Calculated properties

At the HISS level, near-interface oxygen vacancy in a-SiO2/a-InGaZnO4, structural model 2 (5.4 Å into the amorphous SiO2 from interface 1, total charge 0, reaction: Si-Si + a free H atom → Si• + H-Si, or a bridge of H) (remark: one path at one site in one model; the start was held apart, and is no minimum; not checked against measurements) shows a ΔE_rxn of -1.06 eV.
According to r2SCAN+rVV10 on rev-vdW-DF2 geometries, an ordered monolayer of the carboxylic acid C12H24O2 (R-COOH → RCOO* + ½ H2, R = undecyl) on clean Ru(0001) single-crystal surface (remark: this kind of calculation missed its lab check) has an energetically most favorable coverage on a per-molecule basis (out of 3.97, 4.54 and 5.29) of 4.54 molecules/nm².
At the DFT-r2SCAN level, an O atom (bonded to 2 In, 1 Ga and 1 Zn; 2.68 Å from the defect) at an O vacancy holding two H (charge +2; as one H on metal and a hydroxyl; the missing O was bonded to 2 In and 2 Zn; nearest metals In at 1.9 Å, In at 2.1 Å, Zn at 2.4 Å, Zn at 3.1 Å and Ga at 3.6 Å) in low-density a-InGaZnO4 (ρ = 5.53 g/cm³) (remark: not checked against measurements; a learned potential made the glass; without the cell's charged background, about 0.2 eV higher per unit of positive charge; with the core hole its sign may differ) shows an O 1s binding energy shift in the initial-state approximation, relative to the O mean in the pristine film of 0.94 eV and a change in the atom's initial-state O 1s binding energy on introducing the defect of 0.49 eV.
According to HSE06 on r2SCAN geometries, an O atom (neighbours Ga at 1.84 Å (which has 3 O), In at 2.17 Å (6 O), Zn at 2.19 Å (5 O), In at 2.34 Å (6 O); 3.02 Å from the defect) at an O vacancy (charge +1; the missing O was bonded to 2 Ga and 1 Zn; nearest metals Ga at 1.7 Å, Zn at 2.0 Å, Ga at 2.3 Å, Zn at 3.0 Å and In at 3.1 Å) in amorphous InGaZnO_x (In/Ga/Zn molar ratio 2/1/2) (remark: not checked against measurements; a learned potential made the glass; it may ionize in a larger cell; this form is never the stable one in HSE06) has a ¹⁷O isotropic hyperfine coupling constant of -55.7 MHz, a principal ¹⁷O hyperfine coupling constant of smallest magnitude of -44.3 MHz, a ¹⁷O hyperfine coupling A_yy (intermediate-magnitude principal value) of -44.8 MHz and an oxygen-17 principal hyperfine parameter A of largest magnitude of -78.1 MHz.
At the transition-state theory on r2SCAN+rVV10 level, the reaction [C3H8N]* + Hf(NMe2)4 → NMe2* + [C3H8N]Hf(NMe2)3* (Hf(NMe2)4 = tetrakis(dimethylamido)hafnium) at a full inhibitor layer of trimethylamine (bound by NMe3 → C3H8N* + ½ H2; 3.4 per nm²), less one molecule per cell, on bare W(110) (1.48 nm² cell, gas at 10 Pa) (remark: not checked against measurements; an unconfirmed saddle; the product can fall back, so it assumes a further step that takes 1 s; with estimated vibrations) shows a log10 of net reaction events per site per second at 150 °C, disregarding competing reactions of -20.4, a log10 of net reaction events per site per second at 250 °C, disregarding competing reactions of -20.2 and a log10 of net reaction events per site per second at 350 °C, disregarding competing reactions of -20.1.
At the RPBE//rev-vdW-DF2 level, the CCHCHCCHCC adsorbate on Rh(211) (remark: the same calculation in rev-vdW-DF2 missed its lab check) shows an energy of formation from CH4(g) and H2(g) of 9.82 eV.
At the HISS + transition-state theory with r2SCAN prefactors level, interstitial H in amorphous In-Ga oxide (In:Ga = 3:1) (mean over sites) (remark: a learned potential made the glass; not checked against measurements; in r2SCAN it would probably ionise first at some sites) shows a log10 hopping rate [s⁻¹], easiest (lowest-E_a) H hop among metals, charge -1, 100 °C of 2.3, a log10 hopping rate [s⁻¹], easiest (lowest-E_a) H hop among metals, charge -1, 250 °C of 5.3 and a log10 hopping rate [s⁻¹], easiest (lowest-E_a) H hop among metals, charge -1, 400 °C of 7.0.
According to PBE0-D3(BJ)/SMD//B3LYP-D4, the combined attack of HF and H3O⁺ on a SiF3-OSi(OH)F2 cluster representing SiO2 with Si–O bond rupture in aqueous medium (3 further explicit waters, etchant at 1 mol/L, its parts already together, associative path) (remark: this method missed its lab check; the change with temperature is unreliable) has a log₁₀(k_TST/s⁻¹) per bond (80 °C, [preassociated etchant] = 1 M) of 4.8.
At the scalar-relativistic r2SCAN level, an isolated neutral Hg–Tl atom pair (lowest electronic state found) shows an E_HOMO at R = 1 Å of -6.78 eV, an E_HOMO at R = 1.1 Å of -6.01 eV, an E_HOMO at R = 1.2 Å of -5.06 eV, an E_HOMO at R = 1.3 Å of -4.80 eV, an E_HOMO at R = 1.4 Å of -5.16 eV and an E_HOMO at R = 1.5 Å of -4.81 eV.
At the HSE06 ΔSCF on r2SCAN geometries level, an O atom (neighbours Zn at 1.95 Å (which has 4 O), Zn at 1.97 Å (4 O), Zn at 1.99 Å (4 O), Ga at 2.10 Å (4 O); 2.45 Å from the defect) at interstitial H (charge -1; as H on metal; nearest metals Ga at 1.6 Å, Ga at 2.4 Å, Zn at 2.4 Å, Zn at 2.9 Å and In at 3.2 Å) in amorphous InGaZnO_x (In/Ga/Zn molar ratio 5/1/6) (remark: not checked against measurements; a learned potential made the glass; usually not the lowest form at this charge; without the cell's charged background, about 0.2 eV higher per unit of positive charge) shows an O 1s core-level binding energy shift relative to the O average in the defect-free film of 0.07 eV.
According to PBE0-D3(BJ), the gas-phase reaction [La(iBu)3]2 → 2 La(iBu)3 (remark: not checked against measurements) has a dissociation enthalpy (T = 298 K) of 164.0 kJ mol⁻¹ and an entropy change of the reaction at 298 K and 1 bar of 204 J/(mol K).
At the ωB97M-V//ωB97X-D3(BJ) level, the gas-phase dissociative electron attachment e⁻ + SiMeF2 → SiF2 + CH3⁻ (remark: not checked against measurements) shows a minimum energy thermochemically required for the reaction at 0 K of 1.58 eV.